formula	space group	case	theory	remark	defect formation energy [eV]
Ba3Si2B6O16	P-1	neutral Si vacancy, Si-rich	DFT (r2SCAN)	ends as another defect, in which one B atom has moved into the empty site	11.5
chalcopyrite ZnSiAs2	-	neutral Si vacancy, Si-rich	DFT (r2SCAN)	ends as As on Si's site beside a vacancy of As	2.7